Calculated properties

CH₃F₂NOS (P1̄, No. 2), at a pressure of 0.5 GPa; HSE06+D3(BJ); me*: 1.02 mₑ
ordered ZnS₀.₅Se₀.₂₅Te₀.₂₅ (P3m1, No. 156), uniaxial strain ε = +1% along [0001]; GLLB-SC; me*: 0.15 mₑ
KInP2S7 (C2), at 2 GPa; r2SCAN+D3(BJ); me*: 1.20 mₑ
CdO₆Sc₂Si (R3, No. 146); GGA-PBEsol; me*: 0.58 mₑ
Li₂S₄ScY (P2/m, No. 10); GGA-PBEsol (remark: doubtful); me*: 0.51 mₑ
CaTaNO2 (I4/mcm); r²SCAN; me*: 0.36 mₑ
ordered Hf₀.₇₅Zr₀.₂₅O₂ (P4̄m2, No. 115), -2% (001) biaxial strain; r²SCAN; me*: 1.20 mₑ
ordered In₀.₅Al₂.₅BN₄ (P3m1, No. 156); GGA-PBEsol; me*: 0.69 mₑ
Rb2TiWN4 (I-4), -1% biaxial strain in the (001) plane; r²SCAN; me*: 0.59 mₑ
CdN₂Zr (P3m1, No. 156); rSCAN; me*: 0.26 mₑ
FrK₂NbO₄ (I4̄2m, No. 121), shear strain of +1.5% between the [110] and [001] directions; HSE; me*: 0.51 mₑ
Cd₂Pb₃S₅ (I4/mmm, No. 139), (100) biaxial strain, ε∥ = +1.5%, ε⊥ = 0; DFT-LDA; me*: 0.23 mₑ